DFT results

| crystal | method | shortest distance to an W atom at the transition state of the lowest-barrier hop [Å] | h_TS of the easiest hop (zero at the clean surface's outermost atom) [Å] | net atomic charge from Bader analysis at the saddle of the easiest hop [e] | abs(m_s) of the adatom from Hirshfeld partitioning, saddle point of the lowest-barrier hop [μB] |
|---|---|---|---|---|---|
| aluminum adatom on tungsten (110) | r2SCAN+rVV10 | 2.56 | 2.09 | 0.76 | 0.00 |